formula & symmetry & observed & method & remark & E$_{form}$ [eV atom⁻¹] \\
\hline
RuSbAs & P21/c & - & TM & doubtful: it includes the strain energy of another functional's geometry & -0.37 \\
orthorhombic W$_{2}$B$_{3}$ & No. 44 & - & r2SCAN & - & -0.29 \\
Al2In2NPAs2 & Pmm2 & - & WC & doubtful: it includes the strain energy of another functional's geometry & -0.26 \\
monoclinic CaPb$_{2}$SnTeS$_{3}$ & No. 6 & - & AM05 & doubtful: it includes the strain energy of another functional's geometry & -0.78 \\
monoclinic K$_{2}$LaBiSe$_{4}$ & No. 10 & - & LAK & - & -1.48 \\
trigonal Hf$_{3}$TiBi$_{2}$P$_{2}$ & No. 156 & - & LDA & - & -0.92 \\
orthorhombic LaCoIr & No. 74 & - & PBEsol & - & -0.40 \\
monoclinic FeNb$_{2}$O$_{6}$ & No. 12 & - & r2SCAN & - & -2.59 \\
tetragonal Nb$_{2}$WGe$_{2}$ & No. 127 & - & PBEsol & - & -0.28 \\
orthorhombic ScOCl & No. 59 & formation enthalpy = -957.3 kJ/mol (298 K) & rVV10 & - & -3.17 \\
monoclinic Rb$_{2}$Na$_{3}$Br$_{5}$ & No. 12 & - & PBEsol & - & -1.73 \\
orthorhombic CaTiO$_{3}$ & - & formation enthalpy = -397.4 kcal/mol & HSE06 & - & -3.32 \\